ordered InP$_{0.8}$Sb$_{0.2}$ (Imm2, No. 44) (-3.6% biaxial strain in the (100) plane, other dimensions held) was studied in r2SCAN, where its lowest optical-branch frequency at the BZ center (negative for an imaginary mode) equals 36.60 cm⁻¹.